optB88-vdW//rev-vdW-DF2 predicts that c-[C(C(CH)(CH3))CHCHC(CH2)CHCH]* + O* → c-[C(C(C)(CH3))CHCHC(CH2)CHCH]* + OH* on Ru(0001) (remark: not checked against measurements) has a reaction energy with each species adsorbed separately of 0.35 eV.

r2SCAN+rVV10//rev-vdW-DF2 gives the dissociation of adsorbed CH3N(CH)CH3 into adsorbed CH3N(C)CH3 and H on Co(0001) (remark: not checked against measurements) a reaction energy with each species adsorbed separately of -0.56 eV.

optB88-vdW//rev-vdW-DF2 predicts that SiH2CH2CHCH2(ads) → SiHCH2CHCH2(ads) + H(ads) on Si-terminated RhSi(011) (MnP type, axes b < a < c) (remark: not checked against measurements) has a reaction energy with each species adsorbed separately of -0.26 eV.

r2SCAN+rVV10//rev-vdW-DF2 gives SiClF2* dissociation to SiClF* and F* on Mo/Si-terminated t-MoSi2(110) (remark: not checked against measurements) a reaction energy with each species adsorbed separately of 0.83 eV.

HSE06-D3(BJ)//r2SCAN+rVV10 gives the reaction O-[C2H6ClSi]* + MoCl5 → O-MoCl4* + [C2H6ClSi]Cl at a full inhibitor layer of dichlorodimethylsilane (bound by SiMe2Cl2 + H* → SiC2H6Cl* + HCl; 2.8 per nm²) on amorphous SiO2 film surface with an areal OH density of 4.1/nm² (1.45 nm² periodic slab model) (remark: not checked against measurements; one patch of a glass that a learned potential made; the slab has a lower form) a reaction energy with the products still adsorbed, referenced to the separated reactants of -0.43 eV and a reaction energy between isolated reactants and isolated products of 0.08 eV.

rev-vdW-DF2 predicts that Cl atom transfer from adsorbed Al(CH3)2Cl to the Al-terminated RuAl(100) surface, leaving Al(CH3)2* (remark: this method puts whole depositions too far uphill) has a reaction energy with each species adsorbed separately of 0.54 eV.

rev-vdW-DF2 predicts that AlClI3* → AlClI2* + I* on Al/Co-terminated CoAl(110) (remark: this method puts whole depositions too far uphill; an adsorbate has partly split) has a reaction energy with each species adsorbed separately of -1.73 eV.

optB88-vdW//r2SCAN+rVV10 predicts that the reaction [C4H10N]* + HfCl4 → Cl* + [C4H10N]HfCl3 at a full inhibitor layer of butylamine (bound by BuNH2 + OH* → C4H10N* + H2O; 4.2 per nm²), less one molecule per cell, on amorphous HfO2 film surface with an areal OH density of 6.7/nm² (1.19 nm² periodic slab model) (remark: not checked against measurements; one patch of a glass that a learned potential made) has a reaction energy between isolated reactants and isolated products of -0.11 eV.

RPBE//rev-vdW-DF2 gives the dissociation of adsorbed CCO into adsorbed C2 and O on Ni(111) (remark: not checked against measurements) a reaction energy with each species adsorbed separately of 1.00 eV.

ωB97M-V//r2SCAN+rVV10 gives the reaction N-H* + CoCp(CO)2 → N-Co(CO)2* + CpH (CoCp(CO)2 = dicarbonyl(cyclopentadienyl)cobalt) on a-Si3N4 surface bearing 4.3 NH2 groups and 4.3 NH groups per nm² (1.16 nm² periodic slab model) (remark: not checked against measurements; its edge-sharing tetrahedra may be unusually reactive; one patch of a glass that a learned potential made; the slab has a lower form) a reaction energy with the products still adsorbed, referenced to the separated reactants of 0.46 eV, a reaction energy between isolated reactants and isolated products of 0.96 eV and an energy cost of desorbing the volatile by-product of 0.50 eV.

r2SCAN+rVV10//rev-vdW-DF2 gives the reaction cyclo[BBB]* → BBB* on Mo(321) (remark: not checked against measurements) a reaction energy with each species adsorbed separately of -0.30 eV.

rev-vdW-DF2 predicts that the reaction Ti(N(CH3)2)3(Cp)* + H* → Ti(N(CH3)2)2(Cp)* + HN(CH3)2* on Si-terminated C54-TiSi2(111) (remark: this method puts whole depositions too far uphill) has a reaction energy with each species adsorbed separately of -0.79 eV.

rev-vdW-DF2 gives the dissociation of adsorbed CH2C(CH)O into adsorbed CH2C(C)O and H on Pt(111) (remark: not checked against measurements) a reaction energy with each species adsorbed separately of -0.04 eV.

RPBE//rev-vdW-DF2 predicts that the elementary step cyclo[CH2CH2CH2CH2CHCH]_ads → cyclo[CH2CH2CH2CHCHCH]_ads + H_ads at the Si-terminated Mo3Si(110) surface (remark: not checked against measurements) has a reaction energy with each species adsorbed separately of 0.31 eV.

r2SCAN+rVV10 predicts that the reaction aniline → NHPh* + H* (by N-H scission) on bare W(110) (1.13 nm² cell) (remark: not checked against measurements) has a reaction energy to the adsorbed products relative to the separated reactants (annealed surface) of -3.94 eV.

rev-vdW-DF2 predicts that I atom transfer from adsorbed SiH2I2 to the Si-terminated NiSi2(111) surface, leaving SiH2I* (remark: not checked against measurements) has a reaction energy with each species adsorbed separately of -1.08 eV.

rev-vdW-DF2//r2SCAN+rVV10 predicts that the reaction OH* + BuSH → SBu* + H2O (BuSH = butanethiol) on Si0.5Ge0.5(100), with OH on each dimer's Si and H on its Ge, on alternate sides of the row (1.22 nm² periodic slab model) (remark: not checked against measurements; one random arrangement of the alloy) has a reaction energy with the products still adsorbed, referenced to the separated reactants of -0.48 eV, a reaction energy between isolated reactants and isolated products of -0.04 eV, an energy of the separated products relative to the separated reactants, with surface annealing of -0.16 eV and an energy cost of desorbing the volatile by-product of 0.44 eV.

optB88-vdW//rev-vdW-DF2 gives the reaction Ni(tmeda)Cl2* + H* → Ni(tmeda)Cl* + HCl* on Ni-terminated δ-Ni2Si(100) (axes b < a < c) (tmeda: tetramethylethylenediamine) (remark: this method puts whole depositions too far uphill) a reaction energy with each species adsorbed separately of -0.14 eV.

RPBE//rev-vdW-DF2 gives the reaction AlHBr(a) → AlBr(a) + H(a) on Al-terminated γ-TiAl(110) (remark: this method puts whole depositions too far uphill) a reaction energy with each species adsorbed separately of -0.42 eV.

r2SCAN+rVV10//rev-vdW-DF2 predicts that the reaction Mo(NH2)F* → Mo(NH2)* + F* on Mo/N-terminated β-Mo2N(001) (remark: this method puts whole depositions too far uphill) has a reaction energy with each species adsorbed separately of 0.72 eV.

rev-vdW-DF2 predicts that the reaction AlH2(Cp)* → AlH2* + (Cp)* on Al-terminated Al3Ti(110) (remark: this method puts whole depositions too far uphill) has a reaction energy with each species adsorbed separately of 0.50 eV.

r2SCAN+rVV10//rev-vdW-DF2 predicts that the reaction Al(N(CH3)2)(Cp)* → Al(Cp)* + N(CH3)2* on Al/Ir-terminated IrAl(110) (remark: this method puts whole depositions too far uphill) has a reaction energy with each species adsorbed separately of 0.54 eV.

optB88-vdW//rev-vdW-DF2 predicts that C2H6* → C2H5* + H* on Co/Si-terminated CoSi2(110) (remark: not checked against measurements) has a reaction energy with each species adsorbed separately of 0.07 eV.

RPBE//r2SCAN+rVV10 predicts that the reaction H* + H* → H2(g) (recombinative desorption) at the two atoms of one dimer (Si-H and Si-H) on otherwise bare Si(001)-(2×1) with one P atom immediately beneath the site (2.36 nm² simulation cell) (remark: not checked against measurements) has an E_rxn to fully separated products of 1.69 eV, a ΔE_rxn (adsorbed products, before desorption) of 1.73 eV and an energy needed to release the adsorbed product into the gas phase of -0.04 eV.

RPBE//rev-vdW-DF2 gives decomposition of adsorbed CCHCHCHCC to adsorbed CCHCHCHC and adsorbed atomic carbon on the Ir(111) surface (remark: not checked against measurements) a reaction energy with each species adsorbed separately of -0.23 eV.

RPBE//rev-vdW-DF2 gives the reaction Ni(iPr-dad)* → Ni(CH3CH(CH3)NCHCHNC(CH3)CH3)* + H* on Al/Ni-terminated NiAl(110) (iPr-dad: 1,4-diisopropyl-1,4-diazabutadiene) (remark: this method puts whole depositions too far uphill) a reaction energy with each species adsorbed separately of 0.53 eV.

optB88-vdW//r2SCAN+rVV10 gives the reaction [C5H4N]* + MoF6 → F* + [C5H4N]MoF5* at a full inhibitor layer of pyridine (bound by pyridine → C5H4N* + ½ H2; 4.5 per nm²) on bare (100) face of TiN (1.78 nm² periodic slab model) (remark: not checked against measurements; in the adsorbed product the ligand only bridges to the surface) a reaction energy with the products still adsorbed, referenced to the separated reactants of -1.30 eV.

rev-vdW-DF2 gives F atom transfer from adsorbed SiF2CH3 to the Si-terminated TaSi2(10-12) surface, leaving SiFCH3* (remark: not checked against measurements) a reaction energy with each species adsorbed separately of 0.29 eV.

optB88-vdW//r2SCAN+rVV10 gives the reaction [C2H5O]* + MoCl5 → Cl* + [C2H5O]MoCl4 at a full inhibitor layer of ethanol (bound by EtOH + OH* → C2H5O* + H2O; 5.6 per nm²), less one molecule per cell, on Cu2O(100) with 5.6×10¹⁴ cm⁻² bridging OH (copper native oxide model) (1.43 nm² periodic slab model) (remark: not checked against measurements; in the adsorbed product the ligand only bridges to the surface; other bonds change too) a reaction energy with the products still adsorbed, referenced to the separated reactants of -1.59 eV.

rev-vdW-DF2 gives cyclo[C(O)CCHCHCCHCHCH2]* → CCHCHCCHCHCH2CO* on Rh(211) (remark: not checked against measurements) a reaction energy with each species adsorbed separately of -1.07 eV.